Q: What does HSE give for a Ga dangling bond (backed by three N) near the interface of SiO2 on the polar faces of Al0.25Ga0.75N (0.6 Å into the Al0.25Ga0.75N from interface 1, the metal face, (0001), of Al0.25Ga0.75N against SiO2, total charge 0, reaction: among the atoms of Ga• + H2O, a step that breaks Ga-O and O-H and forms Al-O, Ga-H, Ga-O and Ga-O) (remark: one path at one site in one model; an end point may not be fully relaxed; may include a change elsewhere in the stack; the end is hardly a minimum; the reactants have a lower arrangement; the products have a lower arrangement; not checked against measurements)?
A: The energy of reaction (final minus initial state) is 1.80 eV.

Q: What does r²SCAN+rVV10 give for a regular Ga-O bond near the interface of amorphous SiO2 on β-Ga2O3(-201) (0.0 Å into the β-Ga2O3 from interface 1, total charge 0, reaction: Ga-O + HF → Ga-F + H-O) (remark: one path at one site in one model; may include a change elsewhere in the stack; not checked against measurements)?
A: The energy of reaction (final minus initial state) is 0.11 eV.

Task: estimate the r²SCAN result for a regular Al-O bond near the interface of Al2O3 on Ge(001) (0.9 Å into the amorphous Al2O3 from interface 1, the upper (001) face of Ge against Al2O3, total charge 0, reaction: Al-O + HF → Al-F + H-O) (remark: one path at one site in one model; the end is hardly a minimum; not checked against measurements).
Answer: energy of reaction (final minus initial state) 0.98 eV

Q: What does HSE give for a Ga dangling bond (backed by three N) near the interface of SiO2 on the polar faces of GaN (0.7 Å into the GaN from interface 1, the Ga face, (0001), of GaN against SiO2, total charge 0, reaction: Ga• + HCl → Ga-Cl + H) (remark: one path at one site in one model; the released atom ends up bonded, not free; an end point may not be fully relaxed; the path dips below its start; not checked against measurements)?
A: The energy of reaction (final minus initial state) is 0.52 eV.

Q: What does HISS give for a regular near-interface Si–Si bond in SiO2/Si(001) model 2 (1.9 Å into the Si from interface 1, total charge 0, reaction: Si-Si + NH3 → Si-NH2 + H-Si) (remark: one path at one site in one model; an end point may not be fully relaxed; the path dips below its start; not checked against measurements)?
A: The energy of reaction (final minus initial state) is -0.23 eV.

Task: estimate the r²SCAN result for a regular Hf-O bond near the interface of orthorhombic Hf0.5Zr0.5O2(100) on amorphous SiO2 (0.2 Å into the orthorhombic Hf0.5Zr0.5O2 from interface 1, total charge 0, reaction: among the atoms of Hf-O + HF, a step that breaks Zr-O, Hf-O, Hf-O, Hf-O, Si-O and F-H and forms Zr-O, Hf-O, Hf-O, Si-F and O-H) (remark: one path at one site in one model; an end point may not be fully relaxed; the path dips below its end; not checked against measurements).
Answer: energy of reaction (final minus initial state) -0.08 eV

Task: estimate the HSE result for oxygen vacancy near the GeO2/Ge(001) interface (0.6 Å into the amorphous GeO2 from interface 1, total charge 0, reaction: among the atoms of Ge-Ge + NH3, a step that breaks N-H and forms Ge-H) (remark: one path at one site in one model; an end point may not be fully relaxed; the path dips below its start; not checked against measurements).
Answer: energy of reaction (final minus initial state) 0.03 eV

Q: What does HSE give for O-vacancy defect near the interface of an amorphous SiO2 film on amorphous InGaZnO4 (0.8 Å into the amorphous InGaZnO4 from interface 1, total charge +2, reaction: among the atoms of H in the O vacancy + H on a nearby anion, a step that breaks Zn-O, Zn-O, O-H and Si-H and forms Ga-O, Zn-O, Zn-O, O-H and Si-H) (remark: one path at one site in one model; may include a change elsewhere in the stack; only one step of a longer route, starting from an intermediate; the reactants have a lower arrangement; not checked against measurements)?
A: The energy of reaction (final minus initial state) is 0.10 eV.

Q: What does r²SCAN give for a Ga dangling bond with two As and one O back-bond near the Al2O3/Ga-terminated GaAs(001) interface (0.8 Å into the GaAs from interface 1, the upper cation-terminated (001) face of GaAs against Al2O3, total charge 0, reaction: among the atoms of Ga-H + H′2, a step that breaks Al-H and H-H and forms Ga-H and H-H) (remark: one path at one site in one model; the start was held apart, and is no minimum; not checked against measurements)?
A: The energy of reaction (final minus initial state) is -1.02 eV.

Task: estimate the HSE result for an O vacancy near the interface of amorphous ZrO2 on amorphous Al2O3 (5.4 Å into the amorphous ZrO2 from interface 1, total charge 0, reaction: the O vacancy + H2 → 2 H on its cations) (remark: one path at one site in one model; the start was held apart, and is no minimum; the H2 is bound to the site; not checked against measurements).
Answer: energy of reaction (final minus initial state) -1.63 eV

Task: estimate the r²SCAN result for the C_2O≡Si• center near the SiO2/3C-SiC(001) interface (0.8 Å into the 3C-SiC from interface 1, total charge 0, reaction: Si• + H2O → Si-OH + H) (remark: one path at one site in one model; the bonds that change differ from those named; the products have a lower arrangement; not checked against measurements).
Answer: energy of reaction (final minus initial state) 1.70 eV